DFT results

crystal & symmetry & method & result \\
\hline
TiMnH & P4/nmm & r²SCAN & largest atomic magnetic moment 3.43 Bohr magnetons; μ$_{0M}$ 0.00 T; magnitude of the spin polarisation P at the Fermi energy 0.00 %; energy of the lowest non-ferromagnetic order relative to the ferromagnetic state -85.6 meV per magnetic atom \\
MoPO4 & P-1 & r2SCANh & largest atomic magnetic moment 1.33 Bohr magnetons; μ$_{0M}$ 0.00 T \\